formula & system & method & remark & result \\
\hline
W(110) (clean surface) & reaction [CH3S]* + Hf(NMe2)4 → NMe2* + [CH3S]Hf(NMe2)3 (Hf(NMe2)4 = tetrakis(dimethylamido)hafnium) at a full inhibitor layer of methanethiol (bound by MeSH → CH3S* + ½ H2; 8.1 per nm²), 1.48 nm² supercell & r²SCAN+rVV10 & not checked against measurements; from a constrained structure, not a true saddle & transition-state energy (relative to the separated reactants) 4.72 eV; activation barrier (from the adsorbed state) 5.52 eV \\
Ru(0001) (clean surface) & reaction Ru(EtCp)2 → C14H17Ru* + H* (by C-H scission; Ru(EtCp)2 = bis(ethylcyclopentadienyl)ruthenium) at a full inhibitor layer of 1,2-ethanedithiol (bound by ethanedithiol → C2H5S2* + ½ H2; 3.2 per nm²), 1.57 nm² supercell & rev-vdW-DF2//r²SCAN+rVV10 & not checked against measurements; the inhibitors move aside, over an unknown barrier & transition-state energy (relative to the separated reactants) 0.60 eV; activation barrier (from the adsorbed state) 1.27 eV; shift of the transition-state energy by the inhibitor (inhibited less uninhibited surface, each at its best site) 2.44 eV \\
SiOCH, modeled as methylated amorphous SiO$_{2}$ with 2.8 Si-CH$_{3}$ and 1.4 OH per nm² & reaction O-H* + Ru(EtCp)(dmpd) → O-Ru(EtCp)* + Hdmpd (Ru(EtCp)(dmpd) = (2,4-dimethylpentadienyl)(ethylcyclopentadienyl)ruthenium) at a full inhibitor layer of acetic acid (bound by AcOH + OH* → C2H3O2* + H2O; 0.7 per nm²), 1.45 nm² supercell & optB88-vdW//r²SCAN+rVV10 & not checked against measurements; one patch of a glass that a learned potential made; the slab may have a lower form; the top may be a constrained point on the way into the layer & transition-state energy (relative to the separated reactants) 0.58 eV; activation barrier (from the adsorbed state) 1.48 eV; shift of the transition-state energy by the inhibitor (inhibited less uninhibited surface, each at its best site) 0.46 eV \\
a-Al$_{2}$O$_{3}$ (7.2 OH/nm²) & reaction O-H* + MoCl5 → O-MoCl4* + HCl at a full inhibitor layer of butylphosphonic acid (bound by BuPO3H2 + OH* → PC4H10O3* + H2O; 5.4 per nm²), 1.11 nm² supercell & optB88-vdW//r²SCAN+rVV10 & not checked against measurements; from a constrained structure, not a true saddle; one patch of a glass that a learned potential made; the reference layer relaxed to a lower form; the slab has a lower form & transition-state energy (relative to the separated reactants) 9.13 eV; activation barrier (from the adsorbed state) 9.82 eV; shift of the transition-state energy by the inhibitor (inhibited less uninhibited surface, each at its best site) 10.35 eV \\
amorphous Si3N4 with 4.3 NH2 and 4.3 NH per nm² & reaction [C2H3O2]* + HfCl4 → Cl* + [C2H3O2]HfCl3 at a full inhibitor layer of acetic acid (bound by AcOH + NH2* → C2H3O2* + NH3; 4.3 per nm²), 1.16 nm² cell & HSE06-D3(BJ)//r²SCAN+rVV10 & not checked against measurements; its edge-sharing tetrahedra may be unusually reactive; one patch of a glass that a learned potential made; the slab has a lower form & transition-state energy (relative to the separated reactants) 1.08 eV; activation barrier (from the adsorbed state) 2.90 eV; reaction energy (from the separated reactants to the adsorbed products) -0.54 eV; reaction energy (from the separated reactants to the separated products) 0.19 eV \\